Computed values

| compound | space group | functional | volume [Å³/atom] |
|---|---|---|---|
| Ti4Ru3Cu3 | Pmma | r²SCAN | 13.8 |